Calculated properties

| Compound | Space group | Functional | Energy spacing of the two uppermost valence bands [eV] |
|---|---|---|---|
| Rb2NiS2 | Immm, No. 71 | r²SCAN+rVV10 | 0.69 |
| SrAu2F8 | I-4, No. 82 | DFT (r2SCAN) | 0.00 |
| TaF5 (tantalum pentafluoride) | C2/m, No. 12 | r²SCAN+rVV10 | 0.00 |
| Li2ScSbSe4 | P2/m, No. 10 | DFT (r2SCAN) | 1.43 |
| Rb2MgHF3 | Immm | DFT (r2SCAN) | 2.65 |
| AgIn3As2S2 | P-4m2, No. 115 | r²SCAN+rVV10 | 0.00 |
| KBe2InF8 | C2/m, No. 12 | DFT (r2SCAN) | 0.01 |
| Cs3TaSe4 | Pnma, No. 62 | r²SCAN+rVV10 | 0.00 |